Computed values

crystal  space group  theory  result
RbGaHf2O6  P4/mmm  PBEsol  incompressibility 155 GPa
carbon ditelluride  No. 64  r2SCAN+D3(BJ)  minimum optical phonon frequency ω_min at the Γ point (imaginary modes negative) 28.18 cm⁻¹